Computed values

With r²SCAN+rVV10, we obtain for S1 Se1 Si2 in P21/m, #11 an E_form of -0.21 eV/atom.
Calculations on Cd1 Ge1 Li2 S4 in Pmn21, #31 with r²SCAN+rVV10 yield an E_form of -1.00 eV/atom.
Calculations on K3FeO4 in Pnma with r²SCAN+U yield an E_form of -1.53 eV/atom.
Calculations on Co1 Ge2 Mg1 O6 in C2/c, #15 with r²SCAN+U yield an E_form of -2.06 eV/atom.